B atom transfer from adsorbed BBB to the Si-terminated NiSi2(111) surface, leaving B2*
functional: harmonic transition-state theory on rev-vdW-DF2
remark: this method missed its lab check on barriers; the surface itself rearranges
decadic logarithm of the forward rate coefficient in s⁻¹ at 200 °C: 2.2
decadic logarithm of the forward rate coefficient in s⁻¹ at 300 °C: 4.2
decadic logarithm of the forward rate coefficient in s⁻¹ at 400 °C: 5.6

electron-impact fragmentation of RuF2(NH2) gas into the anion RuF2⁻ and the cation NH2⁺
functional: r²SCAN-D4//ωB97X-D3(BJ)
remark: not checked against measurements; a ground state's spin is unsure
thermochemical threshold at 0 K: 11.36 eV

InGaZnO4 with an amorphous structure, O atom (bonded to 2 In and 1 Ga; 3.36 Å from the defect) at interstitial H (charge -1; as a hydroxyl; nearest metals Zn at 2.4 Å, In at 2.6 Å, In at 2.6 Å, Zn at 2.8 Å and In at 3.2 Å)
functional: LAK on r²SCAN geometries
remark: such values missed their lab check; a learned potential made the glass; it may ionize in a larger cell; metals trap two of the electrons, and in HSE06 such forms are almost never as stable as charge +1; includes a lasting rearrangement of the glass
¹⁷O QCC (C_Q): 3.86 MHz

a-SiOCN (11 at.% H, Si40O40N18C10H14 supercell), reaction Si-N + H2 → Si-H + H-N of one molecule with one Si-N bond, at one 1.75 Å bond picked for a low product, with the attacked Si bonded to 2 O and 2 N, and the leaving N to 3 Si at angles of 125° and 126° to the bond, with the molecule beside it, before it reacts
functional: r²SCAN+rVV10
remark: the glass is a bond-switching model
net charge on the attacked Si by Bader partitioning: 3.18 e
Bader charge of the leaving nitrogen: -2.29 e
net Bader charge on the reacting molecule's attacking H: 0.02 e
partial charge (Bader) on the transferred H: -0.02 e

aqueous [SbF3(OH)3]⁻, octahedral, singlet
functional: ωB97M-V/SMD//B3LYP-D4 with no outer waters
lowest Sb–F WBI: 0.46
largest WBI among the Sb–F bonds: 0.47
Wiberg index for the antimony–hydroxide bond: 0.62

H3PO4-assisted Si(NHSiH3)2(NH2)-NH2 + H2O reaction (aqueous Si–N cleavage, silicon nitride cluster model), associative pathway, 3 additional explicit waters, etchant concentration 1 mol/L
functional: ωB97M-V/C-PCM//B3LYP-D4
remark: this method missed its lab check
Gibbs free energy of association of the separated reactants into the reactant complex at 25 °C: 9.8 kJ/mol
activation free energy from the separated reactants to the first transition state (Si–O bond formation) at 25 °C: 18.5 kJ/mol
Gibbs free energy of the first intermediate (adduct) relative to the separated reactants at 25 °C: -19.6 kJ/mol
free energy of the second transition state (2 hydrogen transfers) with respect to the isolated reactants at 25 °C: 6.2 kJ/mol
second-intermediate free energy referenced to the free reactants (adduct, 25 °C): -42.3 kJ/mol
Gibbs free energy of TS3 (Si-O bond formation) relative to the separated reactants at 25 °C: -6.0 kJ/mol

bixbyite Sc2O3, P replacing O (PO)
functional: HSE06 hybrid DFT
nearest-neighbour P–O distance, charge state +5: 1.58 Å
off-centre displacement of the P atom at charge +5: 2.15 Å
nearest-neighbour P–O distance, charge state +3: 1.66 Å
off-centre displacement of the P atom at charge +3: 1.81 Å
nearest-neighbour P–O distance, charge state +1: 1.74 Å
off-centre displacement of the P atom at charge +1: 0.89 Å

rutile TiO2 supercell (8 formula units) containing 1 oxygen vacancy and 2 La substituting for Ti, most stable arrangement found, (110)-oriented film, -2% in-plane biaxial strain, P1 symmetry, axes of the ideal rutile cell, a ≤ b
functional: r²SCAN+rVV10
remark: not checked against measurements; the rutile cell is probably only metastable; the rutile cell is partly reconstructed; for one orientation of the dopants
lattice parameter a: 5.070 Å
b lattice parameter: 5.125 Å
lattice parameter c: 3.054 Å
V/Z: 38.16 Å3
maximum deviation of the cell angles from 90°: 14.9 deg

methylated a-SiO2 slab modeling SiOCH, bearing 2.8 Si-CH3 groups and 1.4 OH groups per nm², bis(cyclopentadienyl)ruthenium adsorbed on a full inhibitor layer of butylphosphonic acid (bound by BuPO3H2 + OH* → PC4H10O3* + H2O; 0.7 per nm²), 1.45 nm² surface unit cell
functional: r²SCAN+rVV10
remark: one patch of a glass that a learned potential made; the slab may have a lower form
d(C_mol···H_inh), shortest: 2.20 Å
vertical distance of the precursor's Ru above the undisturbed layer's highest heavy atom: 1.0 Å
Bader charge of the adsorbate: 0.03 e

electron-induced dipolar dissociation of gaseous HOF into F⁻ and OH⁺
functional: CCSD(T)//ωB97X-D3(BJ)
remark: not checked against measurements
thermochemical threshold at 0 K: 11.57 eV

bare Cu(111), tetrakis(dimethylamido)hafnium adsorbed on a full inhibitor layer of thiophene (bound by thiophene → C4H3S* + ½ H2; 4.7 per nm²), less one molecule per cell,, 1.48 nm² cell
functional: r²SCAN+rVV10
remark: not checked against measurements
molecular E_ads, negative for exothermic adsorption: -0.86 eV

L21 ScCu2In, after r2SCAN structural relaxation
functional: PBEsol + Boltzmann transport with a constant mean free path
remark: not checked against measurements
transverse orbital magnetoresistance ratio averaged over three axes for field times mean free path of 100 T nm: 1.0 %
transverse orbital magnetoresistance ratio averaged over three axes for field times mean free path of 1000 T nm: 44 %
longitudinal orbital MR (three-axis average, field × mean free path = 100 T nm): 0.57 %
longitudinal orbital MR (three-axis average, field × mean free path = 1000 T nm): 9.8 %

the reaction CH3CH2OH* → CH3CH2O* + H* on Rh(111) precovered with 9.9 CO per nm², 1.01 nm² cell
functional: RPBE//rev-vdW-DF2
remark: the reactant is unbound in this method, so this means little
activation energy from the adsorbed reactant: 1.44 eV

AlN(10-10), with one NH2 on each top Al and one H on each top N, reaction N-H* + ZrCp(NMe2)3 → N-Zr(C5H5)(NMe2)2* + HNMe2 (first ligand exchange), 0.93 nm² cell
functional: rev-vdW-DF2//r²SCAN+rVV10
remark: not checked against measurements; includes a rearrangement after desorption
desorption energy E_des (gaseous product): -0.34 eV

polar orthorhombic (Pca21) ZrO2 with Ti on 6.25% of the cation sites, (001) film at -1% biaxial strain, one quasi-random Zr30Ti2O64 cell, uniform polarization reversal through the tetragonal structure
functional: HSE06 on r²SCAN+rVV10 geometries
remark: not checked against measurements
polarisation switching barrier: 38.8 meV per formula unit

gas-phase dissociation P(OMe)2 → P(OMe) + OCH3
functional: CCSD(T)//ωB97X-D3(BJ)
remark: not checked against measurements
BDE(0 K): 3.60 eV